DFT results

When Ti₂WIn (P4/mmm) (uniaxial [110] strain of +2%) is calculated with PBEsol, the lowest optical phonon frequency at Γ (imaginary shown as negative) is 117.1 cm-1.

When ordered Ge₀.₅Si₂Sn₀.₅C₂ (I-4) is calculated with PBEsol (remark: doubtful), the total (electronic + ionic) dielectric constant is 14.

When KCuO (I4/mmm) (+3% isotropic strain within the (001) plane) is calculated with r²SCAN (remark: without LO-TO splitting), the highest optical phonon frequency at Γ is 584 cm-1.

When ZrCoCuZn (F-43m) is calculated with HSE06, the bulk modulus K is 123 GPa.